DFT results

crystal	symmetry	functional	result
BaAg2AlF8	P-1, No. 2	r2SCAN	m_h* (8° from b*) 4.9 mₑ; effective mass of holes at an angle of 4° to [10−1] 10 mₑ; effective mass of holes at an angle of 21° to [101] 13 mₑ
CoAl6Ge2	P-62m, No. 189	r2SCAN	stiffness matrix element C11 191 GPa; stiffness matrix element C12 81.0 GPa; stiffness matrix element C13 31.1 GPa; stiffness matrix element C33 188 GPa; stiffness matrix element C44 44.7 GPa
Ti2TaW	Imma, No. 74	r2SCAN	total DOS at the Fermi energy calculated with SOC 1.29 per eV per atom; SOC-corrected cohesive energy 6.05 eV atom⁻¹
KSrAsO4	P2_12_12_1, No. 19	r2SCAN shifted to the HSE06 gap	refractive index extrapolated to infinite wavelength 1.68; electronic part of the relative permittivity (ε_el) 2.83; n at 589 nm 1.70; birefringence Δn at long wavelengths 0.004; double refraction for 589 nm light 0.004; constringence 58
Sr2CrO4	P21/c	r2SCAN+U shifted to the HSE06 gap	refractive index at 3° from [001] at a wavelength of 589 nm 1.88; refractive index at 589 nm nearly parallel to a* 1.95; n (E ∥ b, λ = 589 nm) 1.96
Sr3Al2Si2	Immm	r2SCAN	light transmittance τ_v of a 10 nm layer 29 %; bandwidth of hyperbolic dispersion 0.40 eV; mean imaginary part of the interband dielectric function from 800 to 2500 nm 7.6
Li4RhHfO6	C2	r2SCAN	electron effective mass along a direction 11° from [101] 6.4 mₑ; b-axis electron effective mass 8.8 mₑ; electron effective mass along a direction 11° from [10−1] 11 mₑ
U2Mn2C3	C2/m, No. 12	r2SCAN	U 6d orbital occupancy per atom 2.7; U 5f orbital occupancy per atom 2.9; E_F-referenced center of mass of the occupied U 5f partial DOS -1.23 eV; Mn 3d orbital occupancy per atom 5.6; E_F-referenced center of mass of the occupied Mn 3d partial DOS -2.87 eV; C 2p orbital occupancy per atom 3.0